DFT results

DFT-PBE predicts that Ge₂MgN₄Pb (space group Cm) (at 2 GPa) (remark: doubtful) has a hole mass (harmonic mean over directions) of 1.065 m_e.

DFT-PBEsol predicts that O₈TiZr₃ (space group I-42m) (-1% biaxial strain in the (110) plane) has a hole mass (harmonic mean over directions) of 1.596 m_e, an energy relative to the unstrained cell of 0.928 meV/atom and a mean in-plane stress, positive in tension of -1.220 GPa.

PBE+D3(BJ) gives Br₃CsSr (space group P1) (remark: doubtful) a hole mass (harmonic mean over directions) of 1.770 m_e.

DFT-PBEsol predicts that Si₅Sn₃ (space group C2/c) has a hole mass (harmonic mean over directions) of 0.157 m_e.

PBE+D3 gives Al₃Ga₂Sb₅ (space group I-4m2) (at 6 GPa) a hole mass (harmonic mean over directions) of 0.167 m_e.

DFT-PBE predicts that KCsClI (space group P4/mmm) (at 2 GPa) (remark: doubtful) has a hole mass (harmonic mean over directions) of 0.807 m_e.

DFT-PBE predicts that ScCdInO4 (space group Imma) has a hole mass (harmonic mean over directions) of 2.349 m_e.

DFT-PBEsol predicts that InLi₂LuO₄ (space group I-4m2) (remark: doubtful) has a hole mass (harmonic mean over directions) of 1.044 m_e, an elastic constant C11 of 184.4 GPa and an elastic constant C12 of 189.1 GPa.

DFT-PBE gives Sr2InTaO6 (space group P4/mmm) (remark: doubtful) a hole mass (harmonic mean over directions) of 0.632 m_e.

DFT (r2SCAN) predicts that N₂OTi₂ (space group Cmc2₁) (remark: doubtful) has a hole mass (harmonic mean over directions) of 1.799 m_e.

MS2 gives Al₂Ga₂N₅Sc (space group R3m) a hole mass (harmonic mean over directions) of 0.655 m_e.

DFT-PBEsol predicts that AlInO₃ (space group C2/m) (remark: doubtful) has a hole mass (harmonic mean over directions) of 0.857 m_e.

DFT-PBE gives Pb2ZrHfO6 (space group Cm) (on the lattice of Pb2ZrTiO6) a hole mass (harmonic mean over directions) of 0.553 m_e.

DFT (r2SCAN) gives CsSnI3 (space group P4/mbm) a hole mass (harmonic mean over directions) of 0.080 m_e.

DFT-PBEsol predicts that Y2GaN3 (space group I4/mmm) has a hole mass (harmonic mean over directions) of 0.358 m_e, a shear modulus (Hill average) of 106.7 GPa, a Young's modulus (Hill average) of 263.0 GPa, an elastic constant C11 of 307.3 GPa and an elastic constant C12 of 62.37 GPa.

DFT (LDA) gives HAlO2 (space group Pmn21) (remark: doubtful) a hole mass (harmonic mean over directions) of 1.138 m_e.

DFT (LDA) predicts that 2H-AgInO2 (space group P63/mmc) (remark: doubtful) has a hole mass (harmonic mean over directions) of 1.666 m_e.

DFT-PBEsol gives NaNbO₂S (space group P4/mmm) (remark: doubtful) a hole mass (harmonic mean over directions) of 0.413 m_e.

DFT-PBEsol predicts that O₆PbSnTi₂ (space group P4mm) has a hole mass (harmonic mean over directions) of 0.454 m_e.

PW91 predicts that Mg2CdCaS4 (space group Cm) has a hole mass (harmonic mean over directions) of 1.682 m_e.

DFT-PBE predicts that Cs2Ge2Cl3Br3 (space group Cm) (at 2 GPa) has a hole mass (harmonic mean over directions) of 0.070 m_e.

DFT-PBEsol predicts that AgBi₂BrS₃ (space group P2₁/m) (-1.2% uniaxial strain along [100]) has a hole mass (harmonic mean over directions) of 0.607 m_e, an energy relative to the unstrained cell of 0.521 meV/atom and a uniaxial stress, positive in tension of -0.533 GPa.

GFN1-xTB (tight binding) predicts that C₆PbSi₅ (space group P3m1) has a hole mass (harmonic mean over directions) of 1.513 m_e, a shear modulus (Hill average) of 117.1 GPa, a Young's modulus (Hill average) of 289.8 GPa, an elastic constant C11 of 357.4 GPa and an elastic constant C12 of 113.9 GPa.

PBE+D3(BJ) predicts that BrSSb (space group Pnma) (+1.2% biaxial strain in the (100) plane) has a hole mass (harmonic mean over directions) of 0.729 m_e, an energy relative to the unstrained cell of 1.072 meV/atom and a mean in-plane stress, positive in tension of 0.567 GPa.

DFT-PBEsol predicts that anatase-type O₂Sn (space group I4₁/amd) (+2.4% biaxial strain in the (001) plane) (remark: doubtful) has a hole mass (harmonic mean over directions) of 2.558 m_e.

DFT-PBE predicts that AlFHfN₂ (space group P-6m2) has a hole mass (harmonic mean over directions) of 0.460 m_e.

DFT-PBEsol predicts that MnN₂Si (space group Pna2₁) (-1% biaxial strain in the (010) plane) has a hole mass (harmonic mean over directions) of 1.168 m_e, a largest spin moment on one atom of 3.889 μB, an energy relative to the unstrained cell of 2.355 meV/atom and a mean in-plane stress, positive in tension of -3.491 GPa.

rev-vdW-DF2 predicts that W3MoSe4Te4 (space group Pmm2) (-3% uniaxial strain along [001], other dimensions held) (remark: doubtful) has a hole mass (harmonic mean over directions) of 0.566 m_e.

DFT (LDA) predicts that AlGa₂In₂N₆Sc (space group Cm) has a hole mass (harmonic mean over directions) of 1.145 m_e.

DFT (r2SCAN) predicts that O₄SiSn (space group Cc) (-1.5% uniaxial strain along [100]) (remark: doubtful) has a hole mass (harmonic mean over directions) of 5.334 m_e.

GLLB-SC gives C₂GeSi (space group P6₃mc) a hole mass (harmonic mean over directions) of 0.579 m_e.

DFT-PBE predicts that BaCaF₄ (space group P4/mmm) (+3% biaxial strain in the (001) plane) (remark: doubtful) has a hole mass (harmonic mean over directions) of 2.643 m_e.